DFT results

HfBi2FeO6 (#14) | revPBE0 | theoretical gap between the highest occupied and lowest unoccupied levels 3.503 eV | largest local spin magnetic moment μ_spin 3.585 μB
ordered Ge0.7Si0.3 (#119), point defect Sb(Ge) (site 3 of 4), 1 in 21 | DFT-HSE06 | theoretical gap between the highest occupied and lowest unoccupied levels 0.000 eV
RuAl2 (I4/mmm), Sb substituting for Al, 1 in 32 | vdW-DF-cx | theoretical gap between the highest occupied and lowest unoccupied levels 0.000 eV
H4MnPO5F (#2), neutral point defect V(H) (site 3 of 4), 24-atom cell | N12-SX | theoretical gap between the highest occupied and lowest unoccupied levels 2.366 eV | cell spin magnetic moment 9 μB | largest local spin magnetic moment μ_spin 4.568 μB
SnAg2Se3 (#43) | HISS | theoretical gap between the highest occupied and lowest unoccupied levels 0.632 eV
PbSe2 (#140), point defect Lu(Pb), 25% Lu | DFT (LDA) | theoretical gap between the highest occupied and lowest unoccupied levels 0.000 eV
ordered InP0.75Sb0.25 (#25), neutral point defect In(Sb), 32-atom cell | r2SCAN+D3(BJ)-ATM | theoretical gap between the highest occupied and lowest unoccupied levels 0.082 eV
scheelite-type VYO4, point defect La(V), 1 in 4 | DFT-HSE06 | theoretical gap between the highest occupied and lowest unoccupied levels 2.409 eV | cell spin magnetic moment 2 μB | largest local spin magnetic moment μ_spin 0.727 μB
Rb5CoTeO2 (P4/mmm) | DFT-HSE06 | theoretical gap between the highest occupied and lowest unoccupied levels 1.903 eV | largest local spin magnetic moment μ_spin 1.859 μB
CdHgZnTe3 (P3m1), Ga substituting for Cd (site 2 of 2), 1 in 8 | DFT-PBEsol | theoretical gap between the highest occupied and lowest unoccupied levels 0.000 eV
HfTiPtS6 (P3m1), As substituting for S (site 6 of 6), 1 in 24 | vdW-DF-cx (remark: doubtful: the moment doesn't fit the electron count, so bands are partly filled on this k-mesh) | theoretical gap between the highest occupied and lowest unoccupied levels 0.000 eV
Mo2W2STe7 (#156) | DFT-PBEsol | theoretical gap between the highest occupied and lowest unoccupied levels 0.070 eV
InTi3N (#221), point defect Ge(In), 12.5% Ge | DFT-HSE06 | theoretical gap between the highest occupied and lowest unoccupied levels 0.000 eV
D019 AlTi3, point defect Ge(Ti), 1 in 18 | HISS | theoretical gap between the highest occupied and lowest unoccupied levels 0.166 eV
ZnO2 (Pa-3), B substituting for Zn, 1 in 8 | r2SCAN+rVV10 | theoretical gap between the highest occupied and lowest unoccupied levels 0.733 eV
gamma-Mg2SiO4, point defect Mo(Mg), 1 in 16 | HISS | theoretical gap between the highest occupied and lowest unoccupied levels 3.906 eV | cell spin magnetic moment 2 μB | largest local spin magnetic moment μ_spin 1.348 μB